Formula; Symmetry; Case; Theory; Remark; Result
B4FeNi7; Cmm2; -; PBEsol+DMFT; -; "largest lasting moment of a d shell in the paramagnet 0.997 μB; largest instantaneous moment of a d shell 1.968 μB; mass enhancement of the quasiparticles 1.743"
Ba2RuSe6Sr; R-3; -; MACE-MPA-0 (machine-learned potential); -; volume 30 Å³/atom
Mn2Se6Ti; P-3m1; same cell size and shape as TiMn2S6; rev-vdW-DF2; -; "density of states within about 0.2 eV of the Fermi level 0.527 states/eV per atom; spin polarisation near the Fermi level -30.08 %; largest spin moment on one atom 2.453 μB; magnetocrystalline anisotropy (positive for an easy axis) 0.038 meV/atom; magnetocrystalline anisotropy per volume (positive for an easy axis) 0.344 MJ/m³; orbital moment of the most magnetic element 0.026 μB"
BaCrF6; R-3m; no spin; DFT (LDA); doubtful: it includes the strain energy of another functional's geometry; energy relative to the ferromagnetic start 758.2 meV per Cr atom
Al3VC2P2; P-3m1; -; PET-MAD-S 1.6 (machine-learned potential); -; "elastic constant C44 39.04 GPa; Poisson's ratio (Hill average) 0.318; longitudinal speed of sound in a polycrystal 8.171 km/s; transverse speed of sound in a polycrystal 4.224 km/s; elastic Debye temperature 619.0 K"
Mo3Se8Ta; P-6m2; (0001) in-plane biaxial strain of +1.6%; r2SCAN+D3(BJ); -; volume 21 Å³/atom
beta-NaFeO2-type GeN2Zn; -; uniaxial strain ∥ [100]: +2.25%; DFT-r2SCAN; -; "longest distance from N to its first shell of neighbours 2.061 Å; mean transverse strain -0.544 %"
ScO2; Fm-3m; -; RPA@r2SCAN; -; energy relative to the C2/m structure 397.8 meV/atom